HISS run on tetragonal SrTiO3 (I4/mcm), Co on Ti's site, net spin 2 μB at charge +1 and 1 μB at charge 0 (remark: the same atoms are lower as another defect; the spin is unsure; depends on the cell's size; the host itself traps this carrier about as well; may include a distortion of the host itself; this method missed its lab check) finished: transition level above valence band (+1/0) = 0.46 eV, transition level below conduction band (+1/0) = 3.60 eV
ωB97X-V run on first-order saddle point on the gas-phase ligand-exchange pathway from RuOF4 + Al(C2H5)3 to RuO(C2H5)F3 + Al(C2H5)2F, singlet path finished: magnitude of the imaginary frequency = 111 cm-1, total Hirshfeld charge on the first reactant's atoms = 0.17 e
transition-state theory on HSE06-D3(BJ) on r2SCAN+rVV10 geometries run on one phosphorus atom on free-standing monolayer hexagonal BN with a B monovacancy whose 3 surrounding atoms are replaced by O (remark: not checked against measurements; bonds of the sheet break open; the atom probably desorbs more easily than it passes; assumes that the spin changes freely; rough, by a factor of ten or more; no tunnelling) finished: log10 of the rate of crossing the barrier through the sheet in s⁻¹ (from where it lands, 25 °C) = -30.0, log10 of the rate of crossing the barrier through the sheet in s⁻¹ (from where it lands, 400 °C) = -7.5
transition-state theory with Eckart tunneling on ωB97M-V//ωB97X-D3(BJ) run on gas-phase formation of IrH(CO)3 and SiCl(CH3)3 from IrCl(CO)3 and SiH(CH3)3 via ligand exchange (remark: not checked against measurements) finished: log10 of the reaction probability per collision (100 °C, high-pressure limit) = -10.3, log10 of the reaction probability per collision (200 °C, high-pressure limit) = -9.5, log10 of the reaction probability per collision (300 °C, high-pressure limit) = -8.9, log10 of the reaction probability per collision (400 °C, high-pressure limit) = -8.5
r2SCAN run on tetragonal SnO2 (tin dioxide) (#136), rutile-type structure, in tension along [110], other stresses relaxed finished: volume change (at 1% tensile strain) = 0.7 %, volume change (at 2.5% tensile strain) = 1.9 %, volume change (at 5% tensile strain) = 3.9 %, volume change (at 7.5% tensile strain) = 6.0 %
optB88-vdW//rev-vdW-DF2 run on SiHCl3 on Si-terminated TaSi2(10-12) with 7.9 preadsorbed CH3O per nm², 1.53 nm² cell (remark: the same calculation in rev-vdW-DF2 missed its lab check on clean surfaces; the surface itself rearranges; the layer rearranges into a lower form than its reference; an adsorbed state may be short-lived; the layer has a lower arrangement that the search missed; the search may have missed a lower arrangement of the layer; may include a further rebuilding of the surface) finished: adsorption energy (negative if bound) = -0.65 eV
harmonic transition-state theory on RPBE//rev-vdW-DF2 run on ZnI2(ads) → ZnI(ads) + I(ads) on the Mo(110) surface (remark: a bond is so stretched that an adsorbate may be little more than its pieces) finished: log10 of the forward rate constant in s⁻¹ (200 °C) = 11.8, log10 of the forward rate constant in s⁻¹ (300 °C) = 11.9, log10 of the forward rate constant in s⁻¹ (400 °C) = 11.9, log10 of the backward rate constant in s⁻¹ (300 °C, per site at unit coverages) = 8.0
HISS run on near-interfacial V_O in an amorphous HfO2/InGaZnO4 bilayer, both layers amorphous, 0.8 Å into the amorphous InGaZnO4 from interface 1 (remark: one site in one model; one charge is only metastable; a nearby site is lower; a lower state of another sort isn't counted; includes a wider rearrangement of the stack; a lower structure may be missing; the same calculation in HSE06 missed its lab check) finished: transition level above valence band of amorphous InGaZnO4 (+2/+1) = 5.60 eV